DFT results

## 1T-WS2 in P-3m1, at 1 GPa
DFT-LDA results
remark: doubtful: it includes the strain energy of another functional's geometry
ΔH relative to the trigonal prismatic 2H polytype: 297.9 meV per atom